DFT results

At the MACE-MPA-0 (machine-learned potential) level, InGa2BN4 (No. 8) (at 5 GPa) shows a cell volume per atom of 10.7 Å3/atom.
At the LDA level, Na3FeO4 (sodium ferrate(V)) (No. 31) (+1.6% biaxial strain in the (001) plane) shows a largest single-site spin moment (m_max) of 1.922 μ_B, an E(ε) − E(0) of 1.898 meV/atom and a ⟨σ∥⟩ (tension positive) of 1.653 GPa.
According to rev-vdW-DF2, Ta2WN3 (No. 155) has a density of states N(E) averaged over approximately EF ± 0.2 eV of 0.366 states/eV per atom.
At the rev-vdW-DF2 level, GeBi2Sb2S7 (No. 164) shows a ρ_calc of 5.450 g/cm3, an average nearest-neighbor distance of 2.733 Å, a lattice constant a of 3.951 Å, a c of 21.61 Å and an average S-site bond length (first coordination sphere) of 2.809 Å.
According to PBEsol, La3Ag3Si2Ge (No. 174) (-1% biaxial strain in the (0001) plane) has an E(ε) − E(0) of 1.694 meV/atom and a ⟨σ∥⟩ (tension positive) of -1.091 GPa.
At the PBEsol level, Sc3InN4 (No. 215) (-0.5% biaxial strain in the (111) plane) shows a calculated E_gap of 2.10 eV.
At the PBEsol level, AuNiSe2 (No. 38) (at 1.5 GPa) shows a longest Se bond length in the first coordination shell of 2.534 Å and a ΔV/V of -2.135 %.
At the LDA level, Hf3Si3As8 (No. 44) shows a calculated E_gap of 0.00 eV.